Simulation summary

amorphous multicomponent oxide with In, Ga and Zn cations in a mole ratio of 2:1:1, Ga atom (bonded to 5 O at 1.85 to 2.32 Å), defect-free, melt-quenched sample 1 by LAK on r²SCAN geometries (remark: such values missed their lab check; a learned potential made the glass) => ⁷¹Ga quadrupole coupling C_Q (eQV_zz/h) -18.5 MHz
adsorbate-free Si(100) with buckled Si-Si dimers in a p(2×2) arrangement, C atom (in C3H9Si; bonded to 3 H and Si; one of 3 alike) of reacted SiMe3(OH) (split into C3H9Si (on Si) and OH (on Si)), adsorption density 0.85 nm⁻² by PBEsol ΔSCF on r²SCAN+rVV10 geometries (remark: not checked against measurements; other products may be lower) => core-level C 1s binding-energy shift (relative to C bonded to 3 H and Si in gaseous SiMe3(OH)) -0.83 eV
gas-phase reaction Pd(MeCp)(allyl) → Pd(MeCp) + allyl by PBE0-D3(BJ) (remark: not checked against measurements) => enthalpy of bond dissociation at 298 K 292.5 kJ/mol, ΔS_rxn at 298 K and 1 bar 206 J/(mol K)
β-Si3N4(0001) with 6.0 × 10¹⁴ OH/cm² and 6.0 × 10¹⁴ NH/cm², etch step (*N)2(*NH)Si(OH) + HF(g) → (*N)2(*NH)SiF + H2O(g) (HF replacing OH, with a neighbouring group of the surface as the proton's relay), in-plane cell area of 1.50 nm² by r²SCAN+rVV10 (remark: one edge is a state of the slab's back; the surface is metastable, as it has a lower form) => slab HOMO energy vs. vacuum before the reaction step -6.62 eV, E_LUMO − E_vac of the slab before reaction -1.99 eV, E_HOMO of the reacted slab (E_vac = 0, any gas product removed) -6.57 eV, E_LUMO − E_vac of the slab (after the step, any gaseous product desorbed) -1.94 eV